Simulation summary

In₂PSb (P4̄m2, No. 115) (at 4.5 GPa) was studied in r2SCAN+SOC, where its density of states within about 0.2 eV of the Fermi level equals 0.351 states/eV per atom and its mean Fermi velocity equals 10.57 10⁵ m/s.

Within MACE-MPA-0 (machine-learned potential), MgCd₃SeSTe₂ (Cm, No. 8) is found to have an energy of formation of -0.7 eV/atom.

perovskite-type Mn₄C was studied in r2SCAN meta-GGA (remark: doubtful), where its volume equals 12 Å³/atom.

AgAlSnSe₄ (I4̄, No. 82) was studied in SCAN (remark: doubtful: it includes the strain energy of another functional's geometry), where its energy of formation equals -0.6 eV/atom.

K₅PtAgO₂ (P4/mmm, No. 123) was studied in GAM, where its calculated band gap equals 0.0 eV.

Na₃TaSe₄ (I4̄2m, No. 121) was studied in HSE06 hybrid DFT, where its energy of formation equals -1.1 eV/atom.

Within DFT (PBEsol), Ba₃CaSe₄ (P4/mmm, No. 123) is found to have an elastic constant C13 of 14.55 GPa, an elastic constant C33 of 97.65 GPa, an elastic constant C44 of 16.57 GPa, a Poisson's ratio (Hill average) of 0.260, a longitudinal speed of sound in a polycrystal of 3.916 km/s and a transverse speed of sound in a polycrystal of 2.231 km/s.

coesite (SiO₂) (+1.6% biaxial strain in the (010) plane) was studied in r2SCAN meta-GGA, where its hole mass (harmonic mean over directions) equals 4.054 m_e, its energy relative to the unstrained cell equals 4.096 meV/atom and its mean in-plane stress, positive in tension equals 3.982 GPa.

Within DFT (PBEsol), ZnV₂O₆ (C2, No. 5) is found to have a lattice constant a of 9.785 Å, a lattice constant b of 3.600 Å, a lattice constant c of 6.737 Å, a density of 3.716 g/cm³, a mean distance to the nearest neighbour of 1.737 Å and a β of the conventional cell of 97.40 °. In experiments on ZnV2O6 (C2), the density is 4.38 g/cm³ (single crystal, X-ray density).

Ba2MnWO6 (I4/mmm) was studied in DFT (PBEsol) (remark: not the ground state), where its bulk modulus equals 113 GPa.

PtPdIr6Si4 (Pm) was studied in r2SCAN meta-GGA, where its calculated band gap equals 0.0 eV.

Within SevenNet-0 (machine-learned potential), Pd₃Pb₄ (C2/m, No. 12) is found to have a bulk modulus of 63 GPa.

Bi₂STe₂ (Cm, No. 8) was studied in r2SCAN+D3(BJ), where its mean distance from the Bi site to its first shell of neighbours equals 2.942 Å.

Within DFT (PBEsol), Co₂WSi₃ (P4̄m2, No. 115) (+1.6% biaxial strain in the (001) plane) is found to have an energy relative to the unstrained cell of 7.789 meV/atom and a mean in-plane stress, positive in tension of 5.805 GPa.

Au3Cu7 (C2/m) (+2.4% uniaxial strain along [100]) was studied in EAM (force field), where its volume equals 13 Å³/atom.

Zr2Sn (P63/mmc) was studied in MS2 (remark: doubtful: it includes the strain energy of another functional's geometry), where its energy relative to the I4/mcm structure equals -37.02 meV/atom.